{"compound": "alpha-TeO2", "space_group": "P41212, No. 92", "system": "substitutional Ir impurity at the Te site (IrTe)", "method": "r2SCAN", "remark": "the spin is unsure", "local magnetic moment on the Ir atom in charge state +1, within its PAW sphere [μ_B]": 1.06, "local magnetic moment on the Ir atom in charge state 0, within its PAW sphere [μ_B]": 0.62}
{"compound": "alpha-Ga2O3", "space_group": "R-3c", "system": "Ir on Ga's site", "method": "r2SCAN", "remark": "the spin is unsure", "local magnetic moment on the Ir atom in charge state +1, within its PAW sphere [μ_B]": 0.70}